With DFT-HSE06, we obtain for substitutional Mg on the Al site adjacent to substitutional Si on the Al site (Mg_Al–Si_Al) in alpha-aluminum(III) oxide (R-3c) (charge-state-specific ground-state geometry) (remark: not checked against measurements) a relaxation volume (charge 0) of 0.9 Å³, a slope of the formation energy with tensile biaxial strain in the (001) plane (charge 0) of -21 meV/% and a slope of the formation energy with tensile strain under uniaxial stress along [100] (charge 0) of -7 meV/%.
With DFT-r2SCAN, we obtain for substitutional La on the Zr site adjacent to substitutional Si on the Hf site (La_Zr–Si_Hf) in ordered Hf0.5Zr0.5O2 (Pc) (polar orthorhombic phase, Hf and Zr in alternate (001) planes, charge -1, atom: Zr with 8 O at 2.01 to 2.38 Å, 3.5 Å from the defect) a Bader charge of Zr (ground state) of 2.69 e and a change in the Bader charge of Zr (from the perfect crystal) of 0.02 e.
With r2SCAN ΔSCF on r2SCAN+rVV10 geometries, we obtain for a surface Zn atom (bonded to 4 O, and to O of the adsorbate; 1.1 Å below the adsorbate-free surface's top heavy atom; one of 2 alike) beside the adsorbed product of the step OH* + MeOH → OMe* + H2O on hydroxyl-covered wurtzite-type ZnO(0001) bearing 5.6 bridge-bonded OH groups per square nanometer (coverage = 0.92/nm2) (remark: the slab has an unscreened polarization field; the slab's own field lowers the top's lines by roughly 0.2 eV against the substrate's; the product may have lower forms) a core-level Zn 2p3/2 binding-energy shift (relative to the substrate's own line) of 0.42 eV and an initial-state part of the Zn 2p3/2 shift (relative to the substrate's own line) of 0.10 eV.
Calculations on Al(CH3)2Cl adsorbed on Al/Ni-terminated NiAl(110) precovered with 3.2 CH2CHCH2 per nm² (0.94 nm² cell) with rev-vdW-DF2 yield a net Bader charge on the adsorbate of -0.10 e, a work function change on adsorption of 0.46 eV and a highest harmonic wavenumber of the adsorbate of 3018 cm-1.
With DFT-HSE06, we obtain for P on Ge's site next to a vacancy of Ge in diamond-cubic Ge (Fd-3m) (at the measured lattice, charge -2, spin 1/2, about Cs symmetry, nucleus: Ge with 4 Ge at 2.46 to 2.51 Å, 4.43 Å from the atom with the most spin, mean of 2 alike) (remark: probably depends on the cell's size; sensitive to the k-mesh) a net spin on the atom (in its Voronoi cell) of 0.014 electrons, a net s spin on the atom (in its PAW sphere) of 0.002 electrons and a net p spin on the atom (in its PAW sphere) of 0.007 electrons.
With CCSD(T)//ωB97X-D3(BJ), we obtain for the homogeneous gas-phase protolytic reaction between W(OH)3F3 and H2O producing W(OH)4F2 and HF (remark: the same calculation in ωB97M-V missed its lab check on transition metals' reaction enthalpies) a reaction enthalpy at 298 K of 27.5 kJ/mol.
With r2SCAN with HSE06 band edges, we obtain for Cl at an interstitial site (Cl_i) in ferroelectric lithium metaniobate (optimal growth conditions for doping, Cl at -1.2 eV on a chemical-potential scale where the pure element is 0) (remark: a lower state may be missing; not checked against measurements) a formation energy with Fermi level at valence band top (charge +4) of -2.53 eV.
With PW6B95-D3(BJ)//ωB97X-D3(BJ), we obtain for the homogeneous gas-phase protolytic reaction between In(CH3)2F and HF producing In(CH3)F2 and CH4 a reaction enthalpy at 298 K of -81.9 kJ/mol.
Calculations on substitutional Ca on the Hf site adjacent to substitutional Ti on the Hf site (Ca_Hf–Ti_Hf) in m-hafnium(IV) oxide (charge-state-specific ground-state geometry) with DFT-HSE06 (remark: the pair may not be bound; the supercell may bias an open shell's anisotropy; not checked against measurements) yield a change in formation energy at a hydrostatic volume change of -1.5% (charge -3, Fermi level at the valence band top) of 199 meV, a change in formation energy at a hydrostatic volume change of +1.5% (charge -3, Fermi level at the valence band top) of -160 meV, a change in formation energy at -2% biaxial strain in the (001) plane (charge -3, Fermi level at the valence band top) of 499 meV, a change in formation energy at +2% biaxial strain in the (001) plane (charge -3, Fermi level at the valence band top) of -419 meV, a change in formation energy at -1% strain under uniaxial stress along [100] (charge -3, Fermi level at the valence band top) of 162 meV and a change in formation energy at +1% strain under uniaxial stress along [100] (charge -3, Fermi level at the valence band top) of -162 meV.
Calculations on an O atom (bonded to 3 In and 1 Zn; 2.85 Å from the defect) at an O vacancy holding one H (charge +1; as H on metal; the missing O was bonded to 2 In, 1 Ga and 1 Zn; nearest metals In at 2.0 Å, In at 2.1 Å, Ga at 2.7 Å, Zn at 2.9 Å and Zn at 3.0 Å) in In-Ga-Zn oxide (amorphous, 3:2:1 metal atomic ratio) with DFT-r2SCAN (remark: not checked against measurements; a learned potential made the glass; without the cell's charged background, about 0.2 eV higher per unit of positive charge; with the core hole its sign may differ) yield an initial-state O 1s binding-energy shift (relative to its element's mean in the defect-free film) of -0.54 eV and an initial-state O 1s binding-energy shift (relative to the same atom without the defect) of -0.09 eV.
With DD-r2SCAN, we obtain for substitutional C on the N site adjacent to the Al vacancy (C_N–V_Al) in aluminium nitride (overall spin moment 1 μB when the defect charge is +3, 0 μB when it is +2) (remark: it has rearranged away from the named sites; the same atoms are lower as another defect; an unsure charge correction; such values missed their lab check) a relaxation energy (charge +3, from the geometry of charge +2) of 0.98 eV, a Huang Rhys factor (charge +3, from the geometry of charge +2) of 21, an effective phonon energy (charge +3, along the +3/+2 configuration coordinate) of 40 meV, a relaxation energy (charge +2, from the geometry of charge +3) of 1.25 eV, a Huang Rhys factor (charge +2, from the geometry of charge +3) of 24 and an effective phonon energy (charge +2, along the +3/+2 configuration coordinate) of 48 meV.
Calculations on the reaction Ir(C2H4)2(Cp)* → Ir(C2H4)2* + (Cp)* on Ir(111) precovered with 3.7 NH per nm² (lateral cell area: 1.61 nm²) with RPBE//rev-vdW-DF2 (remark: the layer has a lower arrangement that the search missed; the search may have missed a lower arrangement of the layer; a lower path, on which other bonds change too, may exist; the saddle is mainly another motion than the bond's breaking) yield an activation barrier from the adsorbed reactant of 2.38 eV and an energy of the transition state relative to the gas-phase reactant of 2.48 eV.